First-principles data

Formula  Space group  Case  Method  Remark  Formation energy [eV]
trigonal Al6P3AsSb2  #156  point defect P(Al)^0 (site 1 of 6), relative to the pure elements, supercell of 48 atoms  SevenNet-l3i5 (machine-learned potential)  -  0.96
tetragonal Mg3ZrIr4 intermetallic  #123  point defect Mg(Ir)^0, relative to the pure elements, supercell of 32 atoms  r²SCAN+SOC  doubtful: it includes the strain energy of another functional's geometry  0.71
tetragonal Sr2MnTe2F2  #115  point defect V(Sr)^0, relative to the pure elements, supercell of 28 atoms  DFT-r2SCAN  -  5.99
tetragonal Ba2AgIn7 intermetallic  #115  point defect V(In)^0 (site 3 of 5), relative to the pure elements, supercell of 30 atoms  DFT-PBEsol  -  0.81
monoclinic scandium indium aluminum nitride Sc4In3AlN8  #6  point defect Al(In)^0 (site 1 of 3), relative to the pure elements, supercell of 32 atoms  r²SCAN+SOC  doubtful: it includes the strain energy of another functional's geometry  -2.34
tetragonal lanthanum tin oxide La3SnO2  #139  point defect La(i)^0, relative to the pure elements, supercell of 30 atoms  PET-OMat-S (machine-learned potential)  -  3.21
cubic V6RuPd intermetallic  #200  point defect v(Ru)^0, relative to the pure elements, supercell of 32 atoms  DFT-HSE06  doubtful: it includes the strain energy of another functional's geometry  5.29
tetragonal magnesium iridium silicide Mg2IrSi2  #127  point defect V(Mg)^0, relative to the pure elements, supercell of 40 atoms  DFT-r2SCAN  -  1.68
triclinic PdAu7Ag4 intermetallic  #2  point defect Ag(Au)^0 (site 4 of 4), relative to the pure elements, supercell of 24 atoms  OFR2  doubtful: it includes the strain energy of another functional's geometry  -0.04
tetragonal yttrium zirconium nitride Y4ZrN5  #87  point defect V(Y)^0, relative to the pure elements, supercell of 30 atoms  MS-PBEl  doubtful: it includes the strain energy of another functional's geometry  4.45
tetragonal hafnium zirconium titanium arsenide HfZrTi2As2  #107  point defect V(Hf)^0, relative to the pure elements, supercell of 30 atoms  DFT-r2SCAN  -  2.81
monoclinic In6P4AsSb  #5  point defect V(P)^0 (site 4 of 4), relative to the pure elements, supercell of 36 atoms  DFT-r2SCAN  -  2.22
Ba2Au3Si  Pmm2  neutral Si-on-Au antisite (next to 3 Au), 24-atom cell, from the pure elements  DFT-PBEsol  -  0.19
tetragonal Ca2InBi5 intermetallic  #139  point defect Ca(In)^0, relative to the pure elements, supercell of 32 atoms  GAM  doubtful: it includes the strain energy of another functional's geometry  -0.39
monoclinic Mg2Cd4S3Se3  #10  point defect F(i)^0, relative to the pure elements, supercell of 24 atoms  mBEEF  doubtful: it includes the strain energy of another functional's geometry  -1.84
orthorhombic zirconium titanium nitride ZrTi3N2  #38  point defect V(Ti)^0 (site 2 of 2), relative to the pure elements, supercell of 24 atoms  r²SCAN+D3(BJ)-ATM+SOC  -  4.24
triclinic HgZnC4N4Se4  #1  point defect V(C)^0, relative to the pure elements, supercell of 28 atoms  DFT-r2SCAN  doubtful: it relaxed to a cell whose proportions differ from the given one's by over 8%  2.06
Mg2ScZn  F-43m  neutral Sc vacancy, 32-atom cell, from the pure elements  DFT-PBEsol  doubtful  -0.19
rhombohedral ruthenium gallium fluoride RuGaF6  #148  point defect Cu(i)^0, relative to the pure elements, supercell of 32 atoms  DFT-HSE06  doubtful: it includes the strain energy of another functional's geometry  2.57
monoclinic Pb7S3Se3Te  #8  point defect V(Se)^0 (site 2 of 3), relative to the pure elements, supercell of 42 atoms  DFT-HSE06  -  2.38
rhombohedral magnesium aluminum oxide MgAl10O16  #160  point defect Mg(Al)^0 (site 3 of 6), relative to the pure elements, supercell of 27 atoms  WC  doubtful: it includes the strain energy of another functional's geometry  2.80
hexagonal calcium platinum arsenide CaPtAs  #187  point defect V(Ca)^0 (site 2 of 2), relative to the pure elements, supercell of 36 atoms  r²SCAN+SOC  doubtful: it includes the strain energy of another functional's geometry  4.19
orthorhombic Al6AsSb5  #25  point defect V(Sb)^0 (site 2 of 3), relative to the pure elements, supercell of 48 atoms  r²SCAN+SOC  doubtful: it includes the strain energy of another functional's geometry  3.88
monoclinic hafnium tantalum niobium carbide HfTa4Nb2C7  #12  point defect Ta(Nb)^0, relative to the pure elements, supercell of 28 atoms  r²SCAN+SOC  doubtful: it includes the strain energy of another functional's geometry  -0.08
tetragonal AgGaAl5 intermetallic  #123  point defect Al(i)^0, relative to the pure elements, supercell of 28 atoms  DFT-r2SCAN  -  -0.14
monoclinic magnesium zinc oxide MgZn7O8  #5  point defect Li(i)^0, relative to the pure elements, supercell of 32 atoms  DFT-r2SCAN  -  -0.19
tetragonal Ir2RhNiAl4 intermetallic  #99  point defect Ir(Ni)^0, relative to the pure elements, supercell of 32 atoms  DFT-r2SCAN  -  -0.69
Ti5VC3N3  Pm  neutral N vacancy (next to 5 Ti and 1 V), 24-atom cell, from the pure elements  MACE-MPA-0 (machine-learned potential)  -  2.71
cubic CrCo7 intermetallic  #225  point defect V(Cr)^0, in the chromium-rich limit, using a cell of 32 atoms  DFT-PBEsol  doubtful  1.76
tetragonal K4W2OCl10  #139  point defect V(K)^0 (10-fold site), relative to the pure elements, supercell of 34 atoms  DFT-HSE06  doubtful: it includes the strain energy of another functional's geometry  2.47
hexagonal MgLaCu intermetallic  #189  point defect V(La)^0, relative to the pure elements, supercell of 27 atoms  PET-OMat-S (machine-learned potential)  -  2.11
tetragonal Ga4AsSb3  #115  point defect Cu(i)^0, relative to the pure elements, supercell of 32 atoms  DFT-HSE06  doubtful: it includes the strain energy of another functional's geometry  1.74